First-principles data

orthorhombic SiSe$_2$, Pd dopant on a Si site (PdSi), 1 in 16 by rVV10 -> calculated max. energy gap near E$_F$ 0.530 eV, calculated electronic gap between occupied and empty levels 0.485 eV [lab value: undoped SiSe2 (phase not stated): band gap = 2.4 eV]
TlCrVI$_6$ (space group P312, no. 149), (11$\bar{2}$0) surface plane, 10.6 Å film by HISS -> total magnetic moment per atom 0.67 Bohr magnetons per atom
La$_2$Si$_2$O$_7$ (space group P1, no. 1) by HSE -> cell length a 6.755 Å, b-axis length 6.948 Å, c-axis lattice parameter 6.990 Å
Pb$_3$CdSnTe$_5$ (space group Cm, no. 8), Ag dopant on a Pb site (AgPb) (site 2 of 3), 1 in 9 by r²SCAN -> calculated max. energy gap near E$_F$ 0.663 eV, calculated electronic gap between occupied and empty levels 0.000 eV
Ti$_6$Ta$_2$Mo (space group P$\bar{3}$, no. 147), (0001) surface plane, 5.6 Å film by r²SCAN (remark: doubtful: the cells may differ in a second way, such as a distortion that only some of them made, so their differences needn't come from the stated change) -> density of states within about 0.2 eV of the Fermi energy 1.600 states/eV per atom
AcZn$_2$PN$_4$ (space group I$\bar{4}$2m, no. 121), O dopant on a N site (ON), 1 in 16 by r²SCAN+D3(BJ)-ATM -> substitution energy -1.09 eV
Ta$_3$Nb$_{13}$ (space group Amm2, no. 38), neutral Nb-on-Ta antisite defect (NbTa) (next to 6 Nb and 2 Ta), 32-atom cell, Ta-rich by GGA-PBEsol -> formation enthalpy 0.00 eV
Cs$_2$HgBr (space group Cmcm, no. 63), (001) surface plane, 10.3 Å film by r²SCAN+SOC -> density of states within about 0.2 eV of the Fermi energy 0.406 states/eV per atom
Ag$_3$Cu$_4$ (space group R$\bar{3}$m, no. 166), (11$\bar{2}$0) surface plane, 5.5 Å film by r²SCAN -> mean NN distance 2.524 Å, slab thickness d between the centres of the outermost atoms 4.462 Å, shortest nearest-neighbor distance 2.408 Å
TiCoCu (space group P4/nmm, no. 129), Zn dopant on a Cu site (ZnCu), 1 in 8 by GGA-PBEsol -> cell length a 3.067 Å, c-axis lattice parameter 7.934 Å, average distance from the dopant site to its 14 nearest neighbors 2.739 Å, ΔV/V (per-atom volumes) 0.610 %
TiCu$_2$ (space group P6/mmm, no. 191) by PET-OMat-S (machine-learned potential) -> bulk elastic modulus 136 GPa
TaW6 (space group R-3) by GGA-PBEsol -> density of states within about 0.2 eV of the Fermi energy 0.377 states/eV per atom, isotropic shear modulus μ (Hill approximation) 145.8 GPa, modulus of elasticity (Hill average) 377.7 GPa, single-crystal elastic constant C11 498.4 GPa, single-crystal elastic constant C12 208.1 GPa, single-crystal elastic constant C13 218.3 GPa
KNaTl$_2$O$_2$ (space group Cm, no. 8), (010) surface plane, 3.5 Å film by r²SCAN+D3(BJ)-ATM -> surface energy γ 0.43 J/m²
TiCo$_2$Al$_2$, thin (100)-oriented layer, about 11 Å thick by r²SCAN -> calculated band-gap energy 0.00 eV
AgCuAl2Se4 (space group I-42m) by MS0 -> electron effective mass 0.15 m_0
Mg$_2$AlGa$_3$Te$_8$ (space group C2, no. 5) by MACE-MPA-0+D3(BJ) (machine-learned potential) -> isotropic shear modulus μ (Hill approximation) 15.83 GPa, modulus of elasticity (Hill average) 41.24 GPa, ω$_{max}$(Γ) of the simulation cell 319.0 cm^-1, excess enthalpy over a mechanical mixture of I$\bar{4}$ MgGa$_2$Te$_4$ and I$\bar{4}$ MgAl$_2$Te$_4$ 0.278 meV atom⁻¹, Poisson's ratio from the Hill-averaged bulk and shear moduli 0.303, polycrystalline longitudinal sound velocity 3.385 km s⁻¹
In3Ga2P3Sb2 (space group Cm) by r²SCAN -> heat of formation -0.30 eV/atom
tetradymite-type Bi$_2$Se$_2$Te, Cl dopant on a Te site (ClTe), 1 in 7 by DFT-LDA (remark: doubtful) -> substitution energy -0.97 eV
MgTaGe, (001) film, about 14 Å thick (on the ordered crystal's own axes) by PBEsol+SOC -> density of states within about 0.2 eV of the Fermi energy 0.571 states/eV per atom
Al$_3$As$_2$Sb (space group P1, no. 1), Zn dopant on an Al site (ZnAl) (site 4 of 6), 1 in 12 by GGA-PBEsol -> substitution energy 0.74 eV
Ca$_2$Pd$_2$Au$_3$ (space group C2/m, no. 12), (100) surface plane, 13.4 Å film by GGA-PBEsol -> electron work function 3.45 eV
Br12 Ca2 Hf1 Th1 (space group Pmm2, #25), neutral Br vacancy (site 3 of 8), 32-atom host supercell, chemical potentials taken from the elemental phases by PET-OMat-S+D3(BJ) (machine-learned potential) -> formation enthalpy 3.17 eV
NbSe$_2$ (space group P6$_3$/mmc, no. 194), Re dopant on a Nb site (ReNb) (site 1 of 2), 1 in 12 by rVV10 (remark: doubtful: a reported test of magnetic order or of stability may not show what is said of it) -> density of states within about 0.4 eV of the Fermi energy 0.601 states/eV per atom
Ti$_3$AlN$_2$ (space group P6$_3$/mmc, no. 194), Bi dopant on a Ti site (BiTi) (6-fold site), 1 in 24 by TM -> density of states within about 0.4 eV of the Fermi energy 0.482 states/eV per atom